First-principles data

Within BEEF-vdW, Ca3SiO in Pm-3m, cubic is found to have an aggregate compressional wave velocity VP of 6.952 km/s, a transverse sound velocity vt of the polycrystalline aggregate of 4.405 km/s and an elastic Debye temperature θD of 521.0 K.

a Ru3CuAl2(10-10) slab in P-3m1, trigonal (7.3-Å-thick slab) was studied in HSE12s, where its theoretical energy gap equals 0.00 eV.

Vanadium at the zirconium position in ZrNi2Si2 in I4/mmm, tetragonal (1 out of 5) was studied in HSE06, where its average DOS within approximately ±0.4 eV of the Fermi level equals 0.368 states/eV per atom, its spin polarization near EF equals 2.80 %, its net spin magnetization integrated over the cell equals 1.099 μ_B and its highest spin moment of any atom equals 2.375 μ_B.

Neutral antisite selenium on the platinum sublattice (site 2 of 5) in Pt5S2Se3Te5 in P3m1, trigonal (60-atom host supercell) was studied in rVV10, where its average DOS within approximately ±0.4 eV of the Fermi level equals 0.337 states/eV per atom.